Computed values

| Formula | Case | Theory | Remark | Transition level above valence band of In0.5Ga0.5As (+1/0) [eV] |
|---|---|---|---|---|
| As DB (AsGaIn back-bonded) near Al2O3/In0.5Ga0.5As(001) with As termination | interface 1 (Al2O3 on the upper As-terminated In0.5Ga0.5As(001) face), 0.9 Å into the In0.5Ga0.5As | TASK | one site in one model; one charge is only metastable; the carrier is trapped on other atoms nearby; the same calculation in HSE06 failed its lab check on Si and SiC | -0.48 |